Calculated properties

The (11-20) facet of hexagonal Gd2O3 (7.4-Å-thick slab) was studied in EV93, where its magnetization M equals 2.80 μB/atom.
Within B1WC, ordered CdAl0.25Ga0.75AsS (R3m, rhombohedral) is found to have a theoretical bandgap energy of 1.55 eV.
Te substituting for P in Ga3AlP2Sb2 (C2) (1 in 8) was studied in PET-OMAD-S (machine-learned potential), where its substitution energy equals 0.39 eV.
Within DFT-r2SCAN, the (100) surface of ScAgTe2 (P-421m) (13.4 Å film) is found to have a surface energy σ of 0.41 J m⁻².